| Compound | Symmetry | Functional | Remark | Result |
|---|---|---|---|---|
| monoclinic MnCu4Zn | C2/m | r2SCAN | - | magnitude of the Zn quadrupole coupling constant 2.65 MHz; highest nuclear quadrupole resonance frequency of zinc 0.764 MHz |
| tetragonal SrRuGe | P4/nmm | r2SCAN+rVV10 | - | real part of the dielectric constant at a wavelength of 633 nm 3.3; ε″(633 nm) 13 |
| orthorhombic Rb2BeSiTe4 | Fddd | r2SCAN+rVV10 | - | average Bader volume of Rb 31.4 Å³; average Bader volume of Be 3.1 Å³; average Bader volume of Si 15.0 Å³; average Bader volume of Te 51.5 Å³ |
| tetragonal PmSmO2Cl2 | P4mm | HSE06 | 4f levels left out | theoretical bandgap energy 6.2 eV |
| orthorhombic Ni5Au3 | Cmmm | r2SCAN | - | Ni 3d orbital occupancy per atom 8.9; band center ε_3d − EF of occupied Ni states -1.65 eV; Au 5d orbital occupancy per atom 9.7; band center ε_5d − EF of occupied Au states -5.12 eV |
| BaMg2H6 | P4/mmm | r2SCAN | - | E above hull 36 meV per atom; crystal binding energy relative to isolated atoms 2.57 eV atom⁻¹; theoretical density 2.56 g/cm³ |
| orthorhombic Hf2TiNi4Si4 | Immm | r2SCAN | - | reflectivity at 450 nm 44 %; reflectivity at 550 nm 50 %; reflectivity at 633 nm 51 %; reflectivity at 650 nm 51 % |
| orthorhombic InB4O7 | Pmn21 | r2SCAN | - | elastic constant C44 89.6 GPa; elastic constant C55 119 GPa; elastic constant C66 111 GPa |
| Tl2Cu2SnS4 | Ibam | r2SCAN | - | average Bader volume of Tl 29.0 Å³; average Bader volume of Cu 13.5 Å³; average Bader volume of Sn 17.4 Å³; average Bader volume of S 26.2 Å³ |
| tetragonal CoGe4 | I4/mmm | r2SCAN | metallic, and in good metals electrons carry most of the heat | bulk modulus divided by modulus of rigidity 1.66; longitudinal acoustic velocity 5.09 km s⁻¹; S-wave velocity VS 2.94 km s⁻¹; mean sound velocity vm 3.27 km s⁻¹; Debye temperature 382 K; theoretical minimum κL 0.94 W m-1 K-1 |
| rhombohedral Sc3Rh4In | R-3m | r2SCAN | - | Vzz at the In nucleus 1.23 ×10²¹ V/m²; electric field gradient asymmetry η at the indium nucleus 0.00; magnitude of the In quadrupole coupling constant 23.0 MHz; highest nuclear quadrupole resonance frequency of indium 3.84 MHz |
| tetragonal SrLa2In3 | P4/mmm | r2SCAN | - | La 5d orbital occupancy per atom 2.2; band center ε_5d − EF of occupied La states -1.87 eV; La 4f orbital occupancy per atom 0.1; band center ε_4f − EF of occupied La states -1.01 eV; In 5s orbital occupancy per atom 1.3; band center ε_5s − EF of occupied In states -5.35 eV |